We ran PBEsol on lonsdaleite (carbon) and found that its harmonic average of the effective mass of holes over crystal directions is 0.442 m0, its Voigt–Reuss–Hill shear modulus is 533.4 GPa, its VRH Young's modulus is 1147 GPa, its single-crystal elastic constant C11 is 1217 GPa and its single-crystal elastic constant C12 is 106.8 GPa. In experiments on C (diamond, Fd-3m), the hole mass is 1.1 m_e (300 K), the shear modulus is 533 GPa (polycrystal, 298 K) and the Young's modulus is 1000 GPa (type IIa).

We ran LDA on AlB3N4 in Pm and found that its harmonic average of the effective mass of holes over crystal directions is 0.969 m0.

When InGaAlP3 in Imm2 (+1.5% biaxial strain in the (001) plane) is calculated with LDA, the harmonic average of the effective mass of holes over crystal directions is 0.201 m0.

We ran rSCAN on niobium(V) oxychloride in P4_2/mnm (remark: doubtful) and found that its harmonic average of the effective mass of holes over crystal directions is 1.802 m0.